Simulation summary

zincblende gallium monoarsenide, complex of a nitrogen substitutional on arsenic and a tin substitutional on gallium, charge -1, atom: Sn with 3 As at 2.70 to 2.71 Å and 1 N at 2.80 Å, part of the defect / HSE06 ΔSCF on r²SCAN geometries (remark: such values missed their lab check, which had only other elements; one k-point can split like atoms by about 0.3 eV) / Sn 3d core-level shift with respect to Sn_Ga in the +1 charge state: -1.52 eV